Calculated properties

Formula & Space group & Case & Functional & Remark & Result \\
\hline
zincblende BAs & - & O dopant on an As site, defect charge +1, O in a relaxed off-site position, scattering by free carriers excluded, 1e20 defects per cm³ & r²SCAN + T-matrix and Boltzmann transport & this method missed its lab check on dopants that give free carriers & phonon thermal conductivity at 300 K with the defect's mass mismatch but unchanged force constants 234 W/mK; κ$_{lat}$ at 300 K with the defect modeled as a pure force-constant perturbation 98.5 W/mK \\
O-site-doped InGaZnO$_4$ (R3m, H/(H + O) = 1.56 at.%, N_H = 7.7×10²⁰ cm⁻³) & - & crystal with Ga and Zn in separate layers, periodic array of neutral dopants, site beside 1 Ga and 3 Zn, at the undoped r2SCAN lattice, no spin-orbit coupling & TASK on r²SCAN geometries & not checked against measurements & impurity potential seen by electrons 1.09 eV from E$_C$ at a crystal momentum transfer of 0.60 Å⁻¹ (rms matrix element × V$_{cell}$) 110 eV Å³ \\
gas-phase reaction SnH(NMe2)3 → Sn(NMe2)3 + H & - & - & ωB97M-V//PBE0-D3(BJ) & - & enthalpy of bond dissociation at 298 K 288.3 kJ mol⁻¹; reaction Gibbs free energy at 298 K and 1 bar 255 kJ mol⁻¹; reaction Gibbs free energy at 500 K and 1 bar 231 kJ mol⁻¹; reaction Gibbs free energy at 700 K and 1 bar 207 kJ mol⁻¹ \\
5-layer stack of MoS2 in AbA CaC BcB AbA BaB stacking & - & bottom-up stacking notation, uppercase anions & LDA & not checked against measurements & van der Waals gap between the facing atomic planes of layers 1 and 2 from the bottom 2.893 angstrom; van der Waals gap between the facing atomic planes of layers 2 and 3 from the bottom 2.896 angstrom; van der Waals gap between the facing atomic planes of layers 3 and 4 from the bottom 2.898 angstrom; van der Waals gap between the facing atomic planes of layers 4 and 5 from the bottom 2.926 angstrom \\
α-Si3N4 & P31c & interstitial P & G₀W₀@r²SCAN + r²SCAN relaxation energies & a lower state may be missing; an unsure finite-size correction; the host's gap may be too narrow; not converged with the cell's size; not checked against measurements & ε(3+/2+) − E$_v$ 0.96 eV \\
bare Cu(111) slab & - & (cyclopentadienyl)tris(dimethylamido)hafnium adsorbed on a full inhibitor layer of 2,2,6,6-tetramethyl-3,5-heptanedione (enol) (bound by Hthd → C11H19O2* + ½ H2; 1.3 per nm²), less one molecule per cell,, in-plane cell area 1.48 nm² & transition-state theory on rev-vdW-DF2//r²SCAN+rVV10 & not checked against measurements; with estimated vibrations & molecular desorption activation energy from the local Arrhenius slope at 250 °C 1.09 eV; lg(k$_{des}$/s⁻¹), molecular desorption, T = 150 °C 6.1; lg(k$_{des}$/s⁻¹), molecular desorption, T = 250 °C 8.6; lg(k$_{des}$/s⁻¹), molecular desorption, T = 350 °C 10.3 \\
diamond cubic Si & Fd-3m & Zn on Si's site next to interstitial F, charge 0, spin 1/2, about Cs symmetry, nucleus: Zn with 1 F at 2.07 Å and 3 Si at 2.32 to 2.51 Å, part of the defect, 2.51 Å from the atom with the most spin & PBEsol on HSE06 geometries & - & quadrupole coupling constant of ⁶⁷Zn -42.1 MHz; spin-up minus spin-down electron count in the atom's Voronoi cell 0.093 electrons \\
an O vacancy near the interface of SiO2 on Si(111) & - & 2.5 Å into the amorphous SiO2 from interface 2, at a site bonded to 2 Si & TASK & one site in one model; a lower state of another sort isn't counted; the same calculation in HSE06 missed its lab check & effective correlation energy U_eff at charge state +1 -3.15 eV \\
anatase-type TiO$_2$ & - & (001) film clamped to the lattice of SrVO3, space group I41/amd, the ideal anatase cell's axes a ≤ b & LDA & the same calculation in r2SCAN+rVV10 missed its lab check; r2SCAN+rVV10 missed a lab check of how strain shifts anatase's soft mode & soft TO mode frequency for E ∥ a 223 cm⁻¹; frequency of the soft mode polarized along b 223 cm⁻¹; frequency of the soft mode polarized along c 353 cm⁻¹; soft-mode fraction of the ionic dielectric tensor component ε$_{ion}$,aa 0.84; soft-mode fraction of the ionic dielectric constant along b 0.84; c-axis soft-mode contribution normalized to the c-axis ionic dielectric constant 1 \\
Pt_4 cluster on the clean AlN(10$\bar{1}$0) surface & - & lowest-energy structure found, unreacted with the surface & rev-vdW-DF2 & the same calculation in r2SCAN+rVV10 missed its lab check; a larger cell may hold a lower, longer shape; the program warned about an electronic state & per-atom atomization energy of the supported cluster, to free atoms and the bare surface 4.86 eV \\
conversion of adsorbed CH$_3$CH(CH$_3$)NCHCNC(CH$_2$)CH$_3$ and adsorbed oxygen into adsorbed CH$_3$CH(CH$_3$)NCHCNC(CH$_2$)CH$_2$ and adsorbed OH on Ni(111) & - & - & harmonic transition-state theory on optB88-vdW//rev-vdW-DF2 & the same calculation in rev-vdW-DF2 missed its lab check on barriers; the barrier may be too low, as DFT didn't follow the whole path & log10 of the forward rate constant in s⁻¹ at 200 °C, per site at unit coverages 0.8; log10 of the forward rate constant in s⁻¹ at 300 °C, per site at unit coverages 2.8; log10 of the forward rate constant in s⁻¹ at 400 °C, per site at unit coverages 4.3; log10 of the reverse rate constant in s⁻¹ at 300 °C, per site at unit coverages 3.5 \\
surface reaction Al(CH$_3$)F_ads → AlF_ads + CH$_3$_ads at the Al/Co-terminated (110) surface of CoAl & - & - & harmonic transition-state theory on RPBE//rev-vdW-DF2 & - & log10 of the forward rate constant in s⁻¹ at 200 °C 7.9; log10 of the forward rate constant in s⁻¹ at 300 °C 8.5; log10 of the forward rate constant in s⁻¹ at 400 °C 9.0; log10 of the reverse rate constant in s⁻¹ at 300 °C, per site at unit coverages 8.3 \\
the gas-phase dissociative electron attachment e⁻ + GaMeCl → GaCl + CH3⁻ & - & - & CCSD(T)//ωB97X-D3(BJ) & not checked against measurements & 0 K thermochemical threshold energy 0.75 eV \\
4H-SiC & - & H at an interstitial site, 4H, q = -1, point group C3v & PBEsol at r²SCAN's lattice & - & ⟨d(H–Si)⟩ (defect H, 4 neighbors, 96-site cell, 1 k-point) 1.816 angstrom \\
PF adsorbed on Al/Ir-terminated IrAl(110) & - & - & rev-vdW-DF2 & an adsorbate has partly split & nearest surface Al distance from adsorbate F 1.79 angstrom; nearest surface Ir distance from adsorbate P 2.30 angstrom; nearest surface Al distance from adsorbate P 2.72 angstrom; adsorbate F–P bond length 2.13 angstrom \\
Co(0001) (clean surface) & - & C atom (bonded to H, O and C, and to Co of the surface) of intact adsorbed MeCHO, surface concentration Γ = 1.19 nm⁻² & PBEsol ΔSCF on r²SCAN+rVV10 geometries & not checked against measurements & core-level C 1s binding-energy shift (relative to C bonded to H, O and C in gaseous MeCHO, after adding the adsorbate-free surface's work function) -3.94 eV \\
near-interface C dangling bond with three Si back-bonds at SiO$_2$/4H-SiC(11$\bar{2}$0) & - & 0.8 Å into the 4H-SiC from interface 1, total charge 0, reaction: C• + H2 → C-H + H & LC-ωPBE & one path at one site in one model; the same calculation in HSE06 missed its lab check & energy change from the isolated neutral dangling bond and gaseous H$_2$ to the initial state 0.26 eV; energy of the transition state with respect to the neutral dangling bond plus free H$_2$ 0.68 eV; final-state energy relative to the isolated neutral dangling bond and gas-phase H$_2$ 0.05 eV; reaction energy from isolated reactants to isolated products -0.02 eV \\
amorphous indium gallium zinc oxide with an atomic ratio of In:Ga:Zn = 4:1:1 & - & In atom (neighbours O at 2.03, 2.06, 2.06 and 2.11 Å; nearest metal Zn at 3.15 Å; 2.37 Å from the defect) at an O vacancy (charge +2; the missing O was bonded to 3 In and 1 Ga; nearest metals In at 2.2 Å, In at 2.4 Å, Ga at 2.6 Å, In at 2.8 Å and In at 3.8 Å) & HSE06 on r²SCAN geometries & such values missed their lab check, which had only other elements; a learned potential made the glass; the sign means little, as η is near 1 & ¹¹⁵In quadrupole coupling C_Q (eQV_zz/h) -222 MHz; η$_Q$ 0.99 \\
[RuF2(OH)3(H2O)]²⁻ in aqueous solution & - & octahedrally coordinated, doublet spin state & ωB97M-V/SMD//B3LYP-D4 with no outer waters & - & HOMO energy level (E$_{HOMO}$) -7.374 eV; LUMO level (possibly a diffuse orbital) 0.933 eV; Gibbs energy of solvation in a continuum solvent -988.2 kJ mol⁻¹; electric dipole moment with respect to the center of mass 6.76 D \\
amorphous In-Zn oxide (In:Zn = 1:5) & - & Zn atom (bonded to 5 O; to 4 O without the defect; 3.05 Å from the defect) at an O vacancy (charge +2; the missing O was bonded to 3 In; nearest metals In at 2.1 Å, In at 2.3 Å, In at 2.9 Å, Zn at 2.9 Å and Zn at 3.1 Å) & r²SCAN & not checked against measurements; a learned potential made the glass; includes a lasting rearrangement of the glass; without the cell's charged background, about 0.2 eV higher per unit of positive charge; with the core hole its sign may differ & ΔE$_B$(Zn 1s, initial state) with respect to the pristine-film Zn average -0.18 eV; ΔE$_B$(Zn 1s, initial state) with respect to the same site in the defect-free cell -0.37 eV \\
Sr-substituted polar orthorhombic ZrO$_2$ with Sr on 3.12% of cation sites and 1.56% of the O sites vacant to compensate it & - & (111) film, -1% biaxial strain, one Zr$_{31}$SrO$_{63}$ SQS & PBEsol & not checked against measurements & a 5.244 angstrom; unit-cell edge b 5.038 angstrom; cell length c 5.078 angstrom \\
the (023) twin boundary in C54 TiSi2 & - & with a the shortest axis and c the longest & r²SCAN + Landauer transport & this method missed its lab check on pure metals' clean boundaries & Sharvin-corrected specific resistance 2.04 fΩ m²; mean electron reflection probability 55.0 %; Landauer conductance per unit area 0.2691 ×10¹⁵ S/m² \\
gas-phase reaction GaH2(OH) → GaH(OH) + H & - & - & ωB97M(2)//PBE0-D3(BJ) & not checked against measurements & enthalpy of bond dissociation at 298 K 332.2 kJ mol⁻¹ \\
Au(111) (clean surface) & - & surface Au atom (bonded to 9 Au; level with the surface's top heavy atom; one of 16 alike) & r²SCAN ΔSCF on r²SCAN+rVV10 geometries & the real surface's full reconstruction is left out & Fermi-referenced Au 4f7/2 XPS binding energy calibrated to a single measured peak 83.49 eV; XPS chemical shift of Au 4f7/2 from the substrate component -0.45 eV; Au 4f7/2 initial-state shift vs. the substrate line -0.44 eV; relaxation contribution to the Au 4f7/2 chemical shift with respect to the substrate peak -0.01 eV \\